Computed values

Compound & System & Theory & Result \\
\hline
aqueous-phase [Ti(SO$_4$)$_2$(H$_2$O)$_4$] & pentagonal bipyramidal, singlet, ligand bound by 3 sulfuryl O; ligand, in any protonation state: sulfate & B3LYP-D4/C-PCM with 12 explicit outer waters & mean bond length from Ti to the ligand's sulfuryl O 1.998 Å; mean titanium–oxygen distance for inner-sphere water ligands 2.060 Å; number of hydrogen bonds donated to outer-sphere water molecules 6; number of hydrogen bonds donated to the solute by outer-shell water molecules 5 \\
aqueous-phase [TiO(SO$_4$)(H$_2$O)$_4$] & octahedral, singlet, ligand bound by 1 sulfuryl O; ligand, in any protonation state: sulfate & B3LYP-D4/C-PCM with 12 explicit outer waters & mean bond length from Ti to the ligand's sulfuryl O 1.989 Å; average Ti–O(oxo) bond length 1.637 Å; mean titanium–oxygen distance for inner-sphere water ligands 2.206 Å; number of hydrogen bonds donated to outer-sphere water molecules 5; number of hydrogen bonds donated to the solute by outer-shell water molecules 6 \\
aqueous-phase [Ti(CH$_3$O$_3$S)(OH)$_3$(H$_2$O)$_2$] & octahedral, singlet, ligand bound by 1 sulfuryl O; ligand, in any protonation state: methanesulfonate & B3LYP-D4/C-PCM with 12 explicit outer waters & mean bond length from Ti to the ligand's sulfuryl O 2.123 Å; average Ti–O distance to the hydroxo ligands 1.831 Å; mean titanium–oxygen distance for inner-sphere water ligands 2.220 Å; number of hydrogen bonds donated to outer-sphere water molecules 6; number of hydrogen bonds donated to the solute by outer-shell water molecules 6 \\